[r²SCAN] amorphous Fe72Co17P11 (at.%) (remark: a learned potential made the glass; some cells are partly ordered; this method failed its lab check): lattice component of the thermal conductivity at room temperature = 0.94 W m⁻¹ K⁻¹
[r²SCAN+rVV10] amorphous Hf0.5Lu0.38Al0.12O0.7N0.7 (remark: a learned potential made the glass): average Born effective charge of Al = 2.77 e, average Born effective charge of Hf = 4.52 e, average Born effective charge of Lu = 3.63 e, average Born effective charge of N = -3.11 e, average Born effective charge of O = -2.58 e
[r²SCAN+rVV10] amorphous La63Nb37 oxide (remark: a learned potential made the glass): Cahill-Pohl minimum thermal conductivity at room temperature = 0.77 W m⁻¹ K⁻¹, high-T Cahill-Watson-Pohl minimum thermal conductivity = 0.84 W m⁻¹ K⁻¹, longitudinal sound speed c_L = 4.60 km s⁻¹, shear wave velocity = 2.32 km s⁻¹
[r²SCAN+rVV10] amorphous Si46Te54 (at.%) (remark: a learned potential made the glass; its conductivities tend to be high): Cahill-Pohl minimum thermal conductivity at room temperature = 0.32 W m⁻¹ K⁻¹, high-T Cahill-Watson-Pohl minimum thermal conductivity = 0.33 W m⁻¹ K⁻¹, longitudinal sound speed c_L = 2.80 km s⁻¹, shear wave velocity = 1.58 km s⁻¹